Calculated properties

Crystal	Symmetry	Case	Functional	Result
Ca₇NbSi₄O₁₇F	Pc	point defect O_F	r²SCAN with HSE06 band edges	number of unpaired spins in charge state +1 0.00; number of unpaired spins in charge state 0 1; number of unpaired spins in charge state -1 0.00
orthorhombic LaYO₃	-	point defect Mg_Y	r²SCAN with HSE06 band edges	number of unpaired spins in charge state +1 0.00; number of unpaired spins in charge state 0 1; number of unpaired spins in charge state -1 0.00
Ca3Al2As4	C2/c	Al on As's site, site 8f at 0.11 0.33 0.48	r²SCAN with HSE06 band edges	number of unpaired spins in charge state 0 2
Sr₃TeS₂	Immm	point defect Teᵢ	r²SCAN+rVV10 with HSE06 band edges	number of unpaired spins in charge state -2 0.00